Computed values

YZnPb2 (P4/nmm); PBEsol; density of states within about 0.2 eV of the Fermi level: 0.466 states/eV per atom
intermetallic Lu2AuCu (Pmc21); r2SCAN+D3(BJ); density of states within about 0.2 eV of the Fermi level: 0.699 states/eV per atom
magnesium thallium aluminum telluride MgTlAlTe4 (I-4); r2SCAN; density: 5.243 g/cm³; mean distance to the nearest neighbour: 2.698 Å; lattice constant a: 6.219 Å; lattice constant c: 12.55 Å; mean distance from the Tl site to its 4 nearest neighbours: 2.895 Å
ordered Al0.2Sc0.8N (I4/m); PBEsol; volume: 10.7 Å³/atom